Computed values

When B22C7 in P1 is calculated with r²SCAN, the compression modulus is 255 GPa.
When quaternary Heusler MnFeCoSi is calculated with r²SCAN, the compression modulus is 238 GPa.
When tetragonal Pd₇RhSe₈ in P4̄, no. 81 is calculated with r²SCAN, the compression modulus is 104 GPa.
When tetragonal FeNb₁₁O₁₂ in I4/mmm, no. 139 is calculated with r²SCAN, the compression modulus is 248 GPa.
When trigonal ZrNbMn₃Ga in P3̄m1, no. 164 is calculated with r²SCAN, the compression modulus is 97 GPa.
When LiFe(SO4)F in C2/c is calculated with r2SCAN+U, the compression modulus is 77 GPa.
We ran r²SCAN on tetragonal V₄BeB₄ in I4/mmm, no. 139 and found that its compression modulus is 250 GPa.
We ran r2SCAN+U on orthorhombic Cu₂MoO₅ in Cmce, no. 64 and found that its compression modulus is 50 GPa.
We ran r²SCAN on perovskite YGaO₃ and found that its compression modulus is 201 GPa.
Experiment gives MgS (Fm-3m) a bulk modulus of 78.9 GPa. We ran r²SCAN on NiAs-type MgS and found that its compression modulus is 79 GPa.
When monoclinic SiS₂ in P2₁/c, no. 14 is calculated with r2SCAN+rVV10, the compression modulus is 19 GPa.
When Ti3BO in Pnma is calculated with PBEsol, the compression modulus is 210 GPa.
When tetragonal V₂(PO₄)F in I4₁/amd, no. 141 is calculated with r2SCAN+U, the compression modulus is 139 GPa.
We ran r²SCAN on monoclinic TcNi₂B₂ in C2/m, no. 12 and found that its compression modulus is 288 GPa.
We ran r2SCAN+rVV10 on trigonal ZnSnN₂ in P3m1, no. 156 and found that its compression modulus is 183 GPa.
When Fr4Sr3CaBi4 in Pm is calculated with r2SCAN+rVV10, the compression modulus is 20 GPa.